DFT-PBE gives Ga2Al3As5 in R3m (-1.5% biaxial strain in the (10-10) plane) an ε⊥ (normal to the (10-10) plane) of 0.919 %. DFT-PBE gives Zr4C3N in R-3m (under biaxial strain of +0.8% in the (10-10) plane) an ε⊥ (normal to the (10-10) plane) of -0.400 %. DFT-PBE predicts that FePd in R-3m (-3% biaxial strain in the (10-10) plane) has an ε⊥ (normal to the (10-10) plane) of 3.209 %. DFT-PBE predicts that ZnTiCO in R3m (+1.5% biaxial strain in the (10-10) plane) has an ε⊥ (normal to the (10-10) plane) of -1.334 %. DFT-PBE gives Ti2NbTa2C5 in R3m (under biaxial strain of +0.5% in the (10-10) plane) an ε⊥ (normal to the (10-10) plane) of -0.270 %. DFT (LDA) gives ordered LiCl0.5I0.5 in R-3m (under biaxial strain of -2.4% in the (10-10) plane) an ε⊥ (normal to the (10-10) plane) of 1.793 %. DFT-PBE gives ordered Hf0.4Zr0.6C in R-3m (under biaxial strain of +0.5% in the (10-10) plane) an ε⊥ (normal to the (10-10) plane) of -0.253 %. DFT-PBE gives ZrMoN2 in R-3m (under biaxial strain of +1.5% in the (10-10) plane) an ε⊥ (normal to the (10-10) plane) of -1.658 %. rev-vdW-DF2 predicts that BaPb2C2O6F2 in R-3m (-2.25% biaxial strain in the (10-10) plane) has an ε⊥ (normal to the (10-10) plane) of 1.922 %. DFT-PBE predicts that gallium phosphide in R-3m (under biaxial strain of -2.4% in the (10-10) plane) has an ε⊥ (normal to the (10-10) plane) of 1.242 %. DFT-PBE gives ordered Sc0.5In0.5N in R-3m (under biaxial strain of -2% in the (10-10) plane) an ε⊥ (normal to the (10-10) plane) of 1.208 %. DFT (LDA) predicts that MgSc4CdAl2 in R-3m (under biaxial strain of -3% in the (10-10) plane) has an ε⊥ (normal to the (10-10) plane) of 2.175 %.